Computed values

Task: estimate the r2SCAN result for Co₃Ni₂Pt in C2.
Answer: incompressibility 225 GPa

Q: What does r2SCAN give for EuO₁₉Ta₇ in P6₃22?
A: The mass density is 8.51 g cm⁻³, the E_compound − E_competing phases is 10 meV atom⁻¹ and the E_coh is 7.28 eV per atom.